Simulation summary

We ran r2SCAN+rVV10 on stibioclaudetite (SbAsO3) and found that its shear elastic modulus is 19 GPa and its Young's modulus is 45 GPa.
We ran r2SCAN+rVV10 on HgZn2Se3 [I-4m2] and found that its net magnetization is 0.00 Bohr magnetons per atom.
We ran r2SCAN+rVV10 on the (21-30) surface of KGaAl2SnP4 [P63mc] and found that its valence band maximum below the vacuum level is 4.16 eV.
We ran r2SCAN+U on Ni3 O5 Zn1 [#57] and found that its atomic volume is 9.2 Å3/atom.
We ran r²SCAN on the (012) surface of Ca6FeN5 [Pbcm] and found that its surface energy is 0.85 J m⁻².
When the (311) surface of Ni7O8 [Fm-3m] is calculated with r²SCAN (remark: may be polar), the surface energy is 1.75 J m⁻².
We ran Boltzmann equation in PET-OMat, on a structure that the potential relaxed and DFT didn't on Ir2 O6 Sr1 [#162] (temperature: 300) (remark: without scattering by spins) and found that its average phonon thermal conductivity at room temperature from Boltzmann transport with an ML potential is 7.06 W m-1 K-1, its κph at room temperature along the most thermally conductive direction, from the BTE using a machine learning potential (MLP) is 9.18 W m-1 K-1, its lattice thermal conductivity along the least conductive direction at room temperature (BTE, machine-learned potential) is 2.81 W m-1 K-1, its highest-to-lowest directional ratio of lattice thermal conductivity κl at room temperature obtained by solving the BTE with a machine learning potential (MLP) is 3.27, its average lattice thermal conductivity without isotope scattering at room temperature from the Boltzmann transport equation with a machine-learned interatomic potential is 7.08 W m-1 K-1 and its lattice thermal conductivity along the a axis at room temperature from the Boltzmann transport equation with a machine learning interatomic potential is 9.18 W m-1 K-1.
When the (110) surface of ZnAs2 [Pna21] is calculated with r²SCAN, the surface energy is 0.59 J m⁻².